formula & space group & case & functional & result \\
\hline
CoNiGa$_2$(110) surface & Fm$\bar{3}$m, no. 225 & - & RPBE & DFT-RPBE adsorption energy E$_{ads}$ of H -0.10 eV; RPBE E$_{ad}$(CH$_3$) 1.18 eV; E$_{ads}$(H) − E$_{ads}$(CH$_3$) (RPBE) -1.28 eV \\
Pd$_5$AlTe$_2$(001) surface & I4/mmm, no. 139 & - & RPBE & DFT-RPBE adsorption energy E$_{ads}$ of H 0.18 eV \\
IrPd$_3$Sb$_4$(10$\bar{1}$1) surface & P$\bar{3}$m1, no. 164 & slab: large & RPBE & DFT-RPBE adsorption energy E$_{ads}$ of H 0.34 eV; DFT-RPBE adsorption energy E$_{ads}$ of S -0.17 eV; ΔE_H* − ΔE_S* (RPBE) 0.51 eV \\
CoPt$_2$(0001) surface & P$\bar{3}$m1, no. 164 & slab: large & RPBE & DFT-RPBE adsorption energy E$_{ads}$ of H 0.10 eV; RPBE E$_{ad}$(CO) -0.75 eV; E$_{ads}$(H) − E$_{ads}$(CO) (RPBE) 0.85 eV \\
Ni$_2$Pt$_7$(019) surface & Immm, no. 71 & - & RPBE & DFT-RPBE adsorption energy E$_{ads}$ of H -0.41 eV; DFT-RPBE adsorption energy E$_{ads}$ of S -1.60 eV; ΔE_H* − ΔE_S* (RPBE) 1.19 eV \\
SiAs4Te7 & P-3m1 & (10-13) surface & RPBE & DFT-RPBE adsorption energy E$_{ads}$ of H -0.30 eV \\
Ni3Rh2AgGa4Bi & P4/nmm & (001) surface & RPBE & DFT-RPBE adsorption energy E$_{ads}$ of H 0.74 eV \\
MoIr5Pt3 & R-3m & (0001) surface & RPBE & DFT-RPBE adsorption energy E$_{ads}$ of H -0.34 eV; DFT-RPBE adsorption energy E$_{ads}$ of O 1.56 eV; ΔE_H* − ΔE_O* (RPBE) -1.90 eV \\